First-principles data

## the reaction RhH(PF3)2* → RhH(PF3)* + PF3* on Rh(111)
harmonic transition-state theory on optB88-vdW//rev-vdW-DF2 results
remark: the same calculation in rev-vdW-DF2 missed its lab check on barriers; a ligand is bound by another atom than usual
log10 of the reverse rate constant in s⁻¹ at 300 °C, per site at unit coverages: 10.9

## tetragonal polymorph of Hf0.5Zr0.5O2 (P42/nmc) with cerium replacing 18.8% of the host cations, relaxed lattice parameters and positions (zero stress), one Hf13Zr13Ce6O64 SQS, no configurational averaging
r²SCAN+rVV10 results
remark: the tetragonal cell is distorted, and is tetragonal only on average
shortest lattice parameter of the pseudocubic cell: 5.157 Å
intermediate pseudocubic lattice parameter: 5.158 Å
maximum pseudocubic lattice parameter: 5.225 Å